DFT results

La3GdPt4Bi4 (P-43m) was studied in DFT-PBE, where its largest spin moment on one atom equals 6.958 μB.
Within DFT-r2SCAN, Pb5S3Se2 (Immm) is found to have a volume of 27.8 Å³ per atom.
Within PBE+D3(BJ), the point defect Se_W× in 2H-WSe2 (24 atoms per supercell) is found to have a calculated widest gap near the Fermi level of 0.365 eV and a calculated gap between filled and empty levels of 0.000 eV. As measured, undoped WSe2 (layer-type, P63/mmc) has a band gap of 1.2 eV.
Within PET-OMat-S (machine-learned potential), the (11-20) surface of PtNi2CuAl6 (P3m1) (8.2 Å film) is found to have a surface energy of 1.41 J/m².
Within r2SCAN+D3(BJ), the point defect As_Te (6-fold site) in InSbSeTe2 (R3m) (1 out of 14) is found to have a substitution energy of 0.95 eV.
Within DFT-r2SCAN, the (010) surface of Nb2As3P (Cm) (5.0 Å film) is found to have a mean distance to the nearest neighbour of 2.493 Å, a distance between the film's outermost nuclei of 3.798 Å and a shortest distance between two atoms of 2.252 Å.
Within DFT-PBEsol, the (0001) surface of rhombohedral Sb (R-3m) (18.4 Å film) is found to have a mean distance to the nearest neighbour of 2.926 Å, a distance between the film's outermost nuclei of 16.32 Å and a shortest distance between two atoms of 2.924 Å.
Within DFT-PBEsol, delta-WN(11-20) (P-6m2) (8.6 Å thick film) is found to have a work function of 4.56 eV. As measured, WN (phase not stated) has a work function of 5 eV (capacitor top electrode material).